| compound | symmetry | case | method | remark | result |
|---|---|---|---|---|---|
| clean (-111) face of HfO<sub>2</sub> in the monoclinic phase | - | surface Hf atom (bonded to 6 O, and to Cl of the adsorbate; 1.3 Å below the adsorbate-free surface's top heavy atom; one of 4 alike) beside reacted SiCl4 (split into Cl3Si (on Hf and O) and Cl (on Hf)), coverage 0.76 per nm² | r2SCAN on r2SCAN+rVV10 geometries | other products may be lower | Hf Bader charge (ground state) 2.63 e; Bader charge of Hf with the core hole (hole charge included) 2.74 e; max–min spread in initial-state Hf 4f7/2 chemical shifts among like atoms 0.47 eV |
| α-cristobalite SiO2(101) with 4.9 single silanols per nm² | - | Hf atom (in C6H19HfN4; bonded to 3 N, and to 2 O of the surface) of the adsorbed product of the step O-Hf(NEtMe)3* + N2H4 → O-Hf(NEtMe)2(NHNH2)* + HNEtMe (earlier: Hf(NEtMe)4 binds at O-H and loses NEtMe as HNEtMe), coverage 0.61 per nm² | r2SCAN on r2SCAN+rVV10 geometries | the product may have lower forms | Hf Bader charge (ground state) 2.44 e; Bader charge of Hf with the core hole (hole charge included) 2.49 e; adsorbate's uptake of Bader electrons in response to core ionisation (overstates the charge transfer) 0.24 |
| hydroxylated α-Al<sub>2</sub>O<sub>3</sub>(0001) surface with 15.3 bridging OH groups per nm² | - | Hf atom (bonded to 4 F, and to 3 O of the surface) of intact adsorbed HfF4, coverage 0.73 per nm² | r2SCAN on r2SCAN+rVV10 geometries | - | Hf Bader charge (ground state) 2.75 e; Bader charge of Hf with the core hole (hole charge included) 2.98 e; adsorbate's uptake of Bader electrons in response to core ionisation (overstates the charge transfer) 0.29 |
| clean (-111) face of ZrO<sub>2</sub> in the monoclinic phase | - | Hf atom (in Cl2Hf; bonded to 2 Cl, and to 3 O of the surface) of the adsorbed product of the step HfCl3* → HfCl2* + Cl* (earlier: HfCl4 dissociates at its bond to Cl), coverage 0.75 per nm² | r2SCAN on r2SCAN+rVV10 geometries | the product may have lower forms | Hf Bader charge (ground state) 2.46 e; Bader charge of Hf with the core hole (hole charge included) 2.54 e; adsorbate's uptake of Bader electrons in response to core ionisation (overstates the charge transfer) 0.56 |
| SiC | P6<sub>3</sub>mc | substitutional Hf on the Si site at the (3,1) single Shockley stacking fault on the (0001) plane, 4H polytype, Zhdanov numbers counted towards the Si face, charge 0 | r2SCAN (VASP) | - | Bader charge on Hf at the site closest to the fault plane 2.0 e; minimum Hf–C separation for the site nearest the fault plane 2.087 Å; Hf off-site displacement (site nearest the fault plane) 0.00 Å; Bader charge of Hf far from the fault 2.0 e; distance from Hf to its nearest C neighbor in the bulk-like region far from the fault 2.091 Å; Hf off-site displacement (far from the fault plane) 0.07 Å |
| HfZrO<sub>4</sub> | Pc | W<sub>Hf</sub>-O<sub>i</sub>, polar orthorhombic phase, Hf and Zr in alternate (001) planes, charge 0, on the O site with 2 Hf at 2.04 to 2.13 Å and 1 Zr at 2.17 Å | DFT-r2SCAN | - | net Bader charge of one hafnium atom located 4.2 Å from the centre of the defect 2.64 e |
| TaN(001)/a-HfO<sub>2</sub>/TaN(001) stack | - | Hf atom (bonded to 5 O at 2.02 to 2.81 Å and 1 N at 2.15 Å; 2.3 Å into the amorphous HfO2 from the electrode's outer plane) in a stack | DFT-r2SCAN | one small model of the interface | Hf Bader charge (ground state) 2.23 e; number of extra electrons on the core-ionised atom in bands within approximately 1 eV of the Fermi level 0.58 |
| monoclinic HfO2(010) between TiN(001) electrodes with 7.5 more O per nm² | - | Hf atom (bonded to 7 O at 2.08 to 2.26 Å; 5.5 Å into the monoclinic HfO2(010) from the electrode's outer plane) in a stack | DFT-r2SCAN | one small model of the interface | Hf Bader charge (ground state) 2.74 e; number of extra electrons on the core-ionised atom in bands within approximately 1 eV of the Fermi level 0.30 |
| monoclinic HfO2(010) between Pt(111) electrodes | - | Hf atom (bonded to 7 O at 2.05 to 2.22 Å; 5.3 Å into the monoclinic HfO2(010) from the electrode's outer plane) in a stack | DFT-r2SCAN | one small model of the interface | Hf Bader charge (ground state) 2.73 e; number of extra electrons on the core-ionised atom in bands within approximately 1 eV of the Fermi level 0.09 |
| hexagonal La<sub>2</sub>O<sub>3</sub> with a bare (0001) surface | - | Hf atom (in Cl3Hf; bonded to 3 Cl, and to 2 O of the surface) of the adsorbed product of the step HfCl4 → HfCl3* + Cl*, coverage 0.83 per nm² | r2SCAN on r2SCAN+rVV10 geometries | the product may have lower forms; a little less sure, as it converged slowly | Bader charge of Hf with the core hole (hole charge included) 2.47 e; adsorbate's uptake of Bader electrons in response to core ionisation (overstates the charge transfer) 0.49 |